{"compound": "aqueous reaction H2O2 + H16OSi10 (SMILES O[SiH]1[SiH]2[SiH2][SiH]3[SiH2][SiH]([SiH2]2)[SiH2][SiH]1[SiH2]3) → H2O + H16O2Si10 (SMILES O[Si]1(O)[SiH]2[SiH2][SiH]3[SiH2][SiH]([SiH2]2)[SiH2][SiH]1[SiH2]3)", "system": "in pure water, 1 M undissociated molecules, continuum solvation only", "method": "ωB97M-V/C-PCM//B3LYP-D4", "remark": "checked against only a few measurements", "change in Gibbs energy on reaction at 25 °C [kJ mol⁻¹]": -430.0}
{"compound": "formation of SiF(OH)2(OC(O)(CH3)) and SiH3(OH) from CH3COOH and SiF(OH)2(OSiH3) in water", "system": "in pure water, 1 M undissociated molecules, continuum solvation only", "method": "ωB97M-V/SMD//B3LYP-D4", "remark": "checked against only a few measurements", "change in Gibbs energy on reaction at 25 °C [kJ mol⁻¹]": 31.2, "electronic reaction energy ΔE [kJ mol⁻¹]": 30.5}
{"compound": "reaction HCl + Ta(O)(OH)2(OTa(O)(OH)2) → Ta(O)Cl(OH)2 + Ta(O)(OH)3 in aqueous solution", "system": "in pure water, 1 M undissociated molecules, continuum solvation only", "method": "r2SCAN-D4/SMD//B3LYP-D4", "remark": "checked against only a few measurements", "change in Gibbs energy on reaction at 25 °C [kJ mol⁻¹]": -13.2}
{"compound": "aqueous-phase reaction between HOCl and GeH2(SiH3)2 forming HCl and GeH2(SiH3)(OSiH3)", "system": "in pure water, 1 M undissociated molecules, continuum solvation only", "method": "DLPNO-CCSD(T)/CBS//B3LYP-D4 plus ωB97M-V/SMD solvation", "remark": "checked against only a few measurements", "change in Gibbs energy on reaction at 25 °C [kJ mol⁻¹]": -333.9}
{"compound": "aqueous-phase reaction between HCl and GeCl3(OGeH3) forming GeCl4 and GeH3(OH)", "system": "in pure water, 1 M undissociated molecules, continuum solvation only", "method": "r2SCAN-D4/SMD//B3LYP-D4", "remark": "checked against only a few measurements", "change in Gibbs energy on reaction at 25 °C [kJ mol⁻¹]": -12.8}
{"compound": "aqueous-phase reaction between Si(NH2)4 and H2O forming NH3 and Si(OH)(NH2)3", "system": "in pure water, 1 M undissociated molecules, continuum solvation only", "method": "ωB97M-V/SMD//B3LYP-D4", "remark": "checked against only a few measurements", "change in Gibbs energy on reaction at 25 °C [kJ mol⁻¹]": -51.2, "electronic reaction energy ΔE [kJ mol⁻¹]": -41.9}
{"compound": "the aqueous reaction H2O2 + GeF(OH)2(OSiH3) → GeF(OH)2(OOH) + SiH3(OH)", "system": "undissociated molecules at 1 mol/L in pure water, no explicit solvent", "method": "DLPNO-CCSD(T)/CBS//B3LYP-D4 plus ωB97M-V/SMD solvation", "remark": "checked against only a few measurements", "change in Gibbs energy on reaction at 25 °C [kJ mol⁻¹]": 23.1}
{"compound": "aqueous-phase reaction between H2O2 and Si(OH)(SiH3)2(OSiH3) forming H2O and Si(OH)(SiH3)(OSiH3)2", "system": "in pure water, 1 M undissociated molecules, continuum solvation only", "method": "ωB97M-V/SMD//B3LYP-D4", "remark": "checked against only a few measurements", "change in Gibbs energy on reaction at 25 °C [kJ mol⁻¹]": -546.3, "electronic reaction energy ΔE [kJ mol⁻¹]": -563.4}
{"compound": "aqueous-phase reaction between Si(OH)2(OSiH3)(CH2CH2CH2NH2) and H2O forming Si(OH)3(CH2CH2CH2NH2) and SiH3(OH)", "system": "in pure water, 1 M undissociated molecules, continuum solvation only", "method": "r2SCAN-D4/SMD//B3LYP-D4", "remark": "checked against only a few measurements", "change in Gibbs energy on reaction at 25 °C [kJ mol⁻¹]": 8.3}
{"compound": "aqueous-phase reaction between HF and Si(SiH3)3(OSiH3) forming SiF(SiH3)2(OSiH3) and SiH4", "system": "in pure water, 1 M undissociated molecules, continuum solvation only", "method": "PBE0-D3(BJ)/SMD//B3LYP-D4", "remark": "checked against only a few measurements; the continuum hydrates HF too weakly", "change in Gibbs energy on reaction at 25 °C [kJ mol⁻¹]": -106.4}
{"compound": "aqueous-phase reaction between SiF(OSiH3)3 and H2O forming SiH3(OH) and SiF(OH)(OSiH3)2", "system": "in pure water, 1 M undissociated molecules, continuum solvation only", "method": "ωB97M-V/C-PCM//B3LYP-D4", "remark": "checked against only a few measurements", "change in Gibbs energy on reaction at 25 °C [kJ mol⁻¹]": 6.1}
{"compound": "the aqueous reaction HF + SiF3(SiH2OH) → SiHF3 + SiH2F(OH)", "system": "undissociated molecules at 1 mol/L in pure water, no explicit solvent", "method": "PBE0-D3(BJ)/SMD//B3LYP-D4", "remark": "checked against only a few measurements; the continuum hydrates HF too weakly", "change in Gibbs energy on reaction at 25 °C [kJ mol⁻¹]": -142.1}
{"compound": "aqueous-phase reaction between HF and SiH2(OH)(SiH3) forming SiH2F(SiH3) and H2O", "system": "in pure water, 1 M undissociated molecules, continuum solvation only", "method": "ωB97M-V/C-PCM//B3LYP-D4", "remark": "checked against only a few measurements", "change in Gibbs energy on reaction at 25 °C [kJ mol⁻¹]": -29.2}
{"compound": "the aqueous reaction HF + SiF(OH)(OSiH3)2 → SiH3(OH) + SiF2(OH)(OSiH3)", "system": "undissociated molecules at 1 mol/L in pure water, no explicit solvent", "method": "ωB97M-V/SMD//B3LYP-D4", "remark": "checked against only a few measurements; the continuum hydrates HF too weakly", "change in Gibbs energy on reaction at 25 °C [kJ mol⁻¹]": -22.4, "electronic reaction energy ΔE [kJ mol⁻¹]": -17.9}
{"compound": "transformation of H3PO4 plus Si(OH)3(OSiH3) into H2O plus Si(OH)2(OSiH3)(OP(O)(OH)2) under aqueous conditions", "system": "in pure water, 1 M undissociated molecules, continuum solvation only", "method": "ωB97M-V/SMD//B3LYP-D4", "remark": "checked against only a few measurements", "change in Gibbs energy on reaction at 25 °C [kJ mol⁻¹]": 7.8, "electronic reaction energy ΔE [kJ mol⁻¹]": -14.7}
{"compound": "aqueous-phase reaction between CH3C(O)OOH and SiH(GeH3)2(SiH3) forming CH3COOH and Si(OH)(GeH3)2(SiH3)", "system": "in pure water, 1 M undissociated molecules, continuum solvation only", "method": "r2SCAN-D4/SMD//B3LYP-D4", "remark": "checked against only a few measurements", "change in Gibbs energy on reaction at 25 °C [kJ mol⁻¹]": -385.1}